Simulation summary

formula  space group  functional  remark  mixing energy relative to TaW₅ and NbW₅ in the C2/m structure [meV atom⁻¹]
TaNbW10  P-1  rVV10  doubtful: it includes the strain energy of another functional's geometry  0.187